{"formula": "Fm-3m BaF2 (111)/monolayer WSe2 stack", "xc": "r2SCAN+rVV10", "remark": "this method missed its lab check", "static dielectric constant κ of the film's parent bulk crystal perpendicular to the interface": 7.33, "ion-clamped dielectric constant of the film's bulk crystal perpendicular to the film plane": 2.30}